{"formula": "In5Al2As7", "sg": "I-4m2", "case": "Ti-for-In substitution (site 3 of 3), 1 in every 10 substituted", "xc": "LDA", "remark": "doubtful: the moment doesn't fit the electron count, so bands are partly filled on this k-mesh", "total spin magnetic moment of the cell [μB]": 0.556, "maximum atom-resolved spin moment [μB]": 0.470}
{"formula": "Ga4Al2P3Sb3", "sg": "Pm", "case": "neutral Sb vacancy (next to 1 Al and 3 Ga), 24-atom cell", "xc": "LDA", "remark": "doubtful", "total spin magnetic moment of the cell [μB]": 0.237, "maximum atom-resolved spin moment [μB]": 0.030}
{"formula": "KSrBrI2", "sg": "Cmcm", "case": "neutral I vacancy, 30-atom simulation cell", "xc": "r2SCAN", "total spin magnetic moment of the cell [μB]": 1, "maximum atom-resolved spin moment [μB]": 0.066}
{"formula": "CaSnP2O8", "sg": "C2/m", "case": "Si-for-P substitution, 1 in every 6 substituted", "xc": "r2SCAN", "total spin magnetic moment of the cell [μB]": 1, "maximum atom-resolved spin moment [μB]": 0.631}
{"formula": "YCuPbS3", "sg": "Pnma", "case": "Sb-for-Pb substitution, 1 in every 8 substituted", "xc": "r2SCAN", "total spin magnetic moment of the cell [μB]": 1, "maximum atom-resolved spin moment [μB]": 0.368}
{"formula": "Ba3AlN3", "sg": "P63/m", "case": "neutral Al interstitial, 42-atom cell", "xc": "r2SCAN", "total spin magnetic moment of the cell [μB]": 1, "maximum atom-resolved spin moment [μB]": 0.085}
{"formula": "BaNiO3", "sg": "P63mc", "case": "Be-for-O substitution, x_Be = 4.17%", "xc": "r2SCAN", "remark": "doubtful: the cell isn't fully relaxed", "total spin magnetic moment of the cell [μB]": 4, "maximum atom-resolved spin moment [μB]": 0.808}
{"formula": "Sr2TeI2", "sg": "P-3m1", "case": "Sb-for-Te substitution, 1 in every 7 substituted", "xc": "rVV10", "total spin magnetic moment of the cell [μB]": 1, "maximum atom-resolved spin moment [μB]": 0.467}
{"formula": "CaAl2O4", "sg": "P21/m", "case": "C-for-O substitution (site 2 of 4), 1 in every 32 substituted", "xc": "LDA", "total spin magnetic moment of the cell [μB]": 2, "maximum atom-resolved spin moment [μB]": 0.710}
{"formula": "KGaPo2", "sg": "I4/mcm", "case": "Pb-for-Ga substitution, 1 in every 8 substituted", "xc": "BEEF-vdW", "remark": "doubtful", "total spin magnetic moment of the cell [μB]": 0.486, "maximum atom-resolved spin moment [μB]": 0.038}
{"formula": "D019 WCo3", "case": "Hf-for-W substitution, 1 in every 6 substituted", "xc": "PBEsol", "remark": "doubtful", "total spin magnetic moment of the cell [μB]": 2.451, "maximum atom-resolved spin moment [μB]": 0.194}
{"formula": "Ba2Cu2SSe2", "sg": "C2/m", "case": "Ni-for-Cu substitution, 1 in every 8 substituted", "xc": "LDA", "total spin magnetic moment of the cell [μB]": 1, "maximum atom-resolved spin moment [μB]": 0.701}
{"formula": "rutile MgF2", "case": "O-for-F substitution, x_O = 12.5%", "xc": "WC", "total spin magnetic moment of the cell [μB]": 1, "maximum atom-resolved spin moment [μB]": 0.790}
{"formula": "Pd4Ni5", "sg": "I4/mmm", "case": "neutral Ni vacancy (next to 8 Ni and 4 Pd), 27-atom simulation cell", "xc": "PBEsol", "remark": "doubtful", "total spin magnetic moment of the cell [μB]": 14.72}
{"formula": "Mg2Zn2Se3Te", "sg": "Cm", "case": "neutral Mg vacancy (site 1 of 2), 32-atom simulation cell", "xc": "MVS", "remark": "doubtful: the moment doesn't fit the electron count, so bands are partly filled on this k-mesh", "total spin magnetic moment of the cell [μB]": 1.641, "maximum atom-resolved spin moment [μB]": 0.449}
{"formula": "Co2P2O7", "sg": "P21/c", "case": "neutral O vacancy (site 1 of 4), 44-atom simulation cell", "xc": "PBEsol", "remark": "not the ground state", "total spin magnetic moment of the cell [μB]": 24, "maximum atom-resolved spin moment [μB]": 2.589}
{"formula": "Na2NbVS4", "sg": "P-6m2", "case": "Ti-for-vanadium substitution, 1 in every 4 substituted", "xc": "r2SCAN", "total spin magnetic moment of the cell [μB]": 0.962, "maximum atom-resolved spin moment [μB]": 0.387}
{"formula": "GaBP2", "sg": "P3m1", "case": "neutral Ga vacancy (site 2 of 2), 32-atom cell", "xc": "PBEsol", "remark": "doubtful: the moment doesn't fit the electron count, so bands are partly filled on this k-mesh", "total spin magnetic moment of the cell [μB]": 0.871, "maximum atom-resolved spin moment [μB]": 0.050}
{"formula": "RbScIn2Cl6", "sg": "R3", "case": "neutral Rb vacancy, 40-atom simulation cell", "xc": "MN15", "total spin magnetic moment of the cell [μB]": 1, "maximum atom-resolved spin moment [μB]": 0.534}
{"formula": "BaH5O3Cl", "sg": "P4/nmm", "case": "Y-for-Ba substitution, 1 in every 4 substituted", "xc": "r2SCAN+rVV10", "total spin magnetic moment of the cell [μB]": 0.949, "maximum atom-resolved spin moment [μB]": 0.360}
{"formula": "chalcopyrite-type ZnSnSb2", "case": "Ta-for-Sn substitution, 1 in every 8 substituted", "xc": "r2SCAN+D3(BJ)-ATM", "total spin magnetic moment of the cell [μB]": 1, "maximum atom-resolved spin moment [μB]": 0.638}
{"formula": "orthorhombic V2O5", "sg": "Pmmn", "case": "Mg-for-vanadium substitution, 1 in every 8 substituted", "xc": "r2SCAN", "remark": "doubtful: the cell's symmetry or starting geometry may have kept it from a lower structure", "total spin magnetic moment of the cell [μB]": 3, "maximum atom-resolved spin moment [μB]": 1.767}
{"formula": "Ga6N3P2As", "sg": "C222", "case": "Hg-for-Ga substitution (site 2 of 2), x_Hg = 8.33%", "xc": "rVV10", "total spin magnetic moment of the cell [μB]": 0.926, "maximum atom-resolved spin moment [μB]": 0.111}
{"formula": "TlCuBiCl6", "sg": "C2", "case": "neutral interstitial O atom, 27-atom simulation cell", "xc": "PBEsol", "total spin magnetic moment of the cell [μB]": 3, "maximum atom-resolved spin moment [μB]": 0.495}
{"formula": "Al4PAs3", "sg": "Pm", "case": "neutral As vacancy (site 3 of 3), 32-atom simulation cell", "xc": "TASK", "total spin magnetic moment of the cell [μB]": 0.986, "maximum atom-resolved spin moment [μB]": 0.104}
{"formula": "MoO2Cl2", "sg": "Cc", "case": "neutral Mo interstitial, 30-atom cell", "xc": "mBEEF", "total spin magnetic moment of the cell [μB]": 2, "maximum atom-resolved spin moment [μB]": 2.491}
{"formula": "chalcopyrite CdSiAs2", "case": "Mn-for-Si substitution, x_Mn = 25%", "xc": "LDA", "total spin magnetic moment of the cell [μB]": 3, "maximum atom-resolved spin moment [μB]": 3.057}
{"formula": "3R-LaCuO2", "case": "H-for-O substitution, 1 in every 16 substituted", "xc": "r2SCAN+D4", "remark": "doubtful", "total spin magnetic moment of the cell [μB]": 0.384, "maximum atom-resolved spin moment [μB]": 0.012}
{"formula": "Hg2Zn2S3Se", "sg": "Pm", "case": "neutral Zn vacancy (next to 3 S and 1 Se), 32-atom simulation cell", "xc": "HSE06", "remark": "doubtful", "total spin magnetic moment of the cell [μB]": 0.249, "maximum atom-resolved spin moment [μB]": 0.145}
{"formula": "Rb3PoH", "sg": "R-3m", "case": "neutral H vacancy, 35-atom simulation cell", "xc": "r2SCAN+D3(BJ)-ATM", "total spin magnetic moment of the cell [μB]": 1, "maximum atom-resolved spin moment [μB]": 0.021}
{"formula": "GdMnGe2O7", "sg": "Cmme", "case": "Se substituting for O (next to 2 Ge), 1 in 28", "xc": "PBEsol", "total spin magnetic moment of the cell [μB]": 44, "maximum atom-resolved spin moment [μB]": 6.869}
{"formula": "Li2CeN2", "sg": "P-3m1", "case": "C substituting for N, 1 in 12", "xc": "r2SCAN", "total spin magnetic moment of the cell [μB]": 1, "maximum atom-resolved spin moment [μB]": 0.307}